First-principles data

Crystal & Case & Theory & Remark & Result \\
\hline
amorphous SiO2 with 1.4 free OH groups per nm² & one impact of a neutral 5 eV O atom, incident along the normal, on a line that passes 0.34 Å from O 0.6 Å below the top and 1.46 Å from Si 1.2 Å below the top, slab at 0 K, at the moment of the greatest force on the projectile & r²SCAN molecular dynamics & the total energy wasn't well conserved; one trajectory, not a mean; a learned potential made the glass & kinetic energy of the projectile 1.84 eV \\
β polymorph of Si3N4 with 6.0 NH2 and 6.0 NH per nm² on its (0001) facet & one impact of a neutral 25 eV Ar atom, incident along the normal, on a line that passes 1.55 Å from H 0.1 Å above the top and 0.40 Å from H 0.8 Å below the top, slab at 0 K, depths below the host's highest atom, negative above it & r²SCAN molecular dynamics & one trajectory, not a mean & kinetic energy of the projectile (at 37.1 fs) 3.66 eV; kinetic energy of the projectile (at 54.4 fs) 1.80 eV; kinetic energy of the projectile (at 91.4 fs) 3.70 eV; kinetic energy of the projectile (at 119.8 fs) 4.03 eV; kinetic energy of the projectile (at 160.8 fs) 4.60 eV; kinetic energy of the projectile (at 186.6 fs) 4.65 eV \\
Cl-saturated (2×1) dimer surface of Si(100), one Cl per dimer atom, after 3.4 nm⁻² of Cl→F exchange & one impact of a neutral 25 eV Ar atom, incident along the normal, on a line that passes 1.55 Å from F 1.5 Å above the top and 1.89 Å from Si at the top, slab at 0 K, depths below the host's highest atom, negative above it & r²SCAN molecular dynamics & one trajectory, not a mean & kinetic energy of the projectile (at 482.5 fs) 1.17 eV \\
clean monoclinic HfO2(-111) surface & one impact of a neutral 25 eV Ar atom, incident at 75° from the normal, on a line that passes 1.67 Å from Hf 0.9 Å below the top and 1.94 Å from O 0.4 Å below the top, slab at 0 K, depths below the host's highest atom, negative above it & r²SCAN molecular dynamics & the total energy wasn't well conserved; one trajectory, not a mean & kinetic energy of the projectile (at 1.2 fs) 25.02 eV; kinetic energy of the projectile (at 7.1 fs) 25.05 eV; kinetic energy of the projectile (at 13 fs) 25.06 eV; kinetic energy of the projectile (at 18.9 fs) 25.06 eV; kinetic energy of the projectile (at 24.8 fs) 25.02 eV; kinetic energy of the projectile (at 30.7 fs) 24.98 eV \\
bare TiN(100) surface & one impact of a neutral 50 eV Ar atom, incident along the normal, aimed at a point 0.1 Å from the highest Ti atom, on a line that passes 0.10 Å from Ti 0.2 Å below the top and 0.10 Å from N 2.2 Å below the top, slab at 0 K, depths below the host's highest atom, negative above it & r²SCAN molecular dynamics & one trajectory, not a mean & kinetic energy of the projectile (at 0.8 fs) 50.03 eV; kinetic energy of the projectile (at 5 fs) 50.02 eV; kinetic energy of the projectile (at 9.2 fs) 49.99 eV; kinetic energy of the projectile (at 13.4 fs) 49.27 eV; kinetic energy of the projectile (at 17.7 fs) 40.61 eV; kinetic energy of the projectile (at 21.9 fs) 9.57 eV \\